DFT results

Ta₃PoI₇ (space group P3m1) | r2SCAN+rVV10 | electrons per atom (filled shells, Ta 5d) 4.0 | band centre from the valence band top (filled shells, Ta 5d) -2.20 eV | electrons per atom (filled shells, Po 6p) 4.1 | band centre from the valence band top (filled shells, Po 6p) -2.45 eV | electrons per atom (filled shells, I 5p) 5.2 | band centre from the valence band top (filled shells, I 5p) -3.30 eV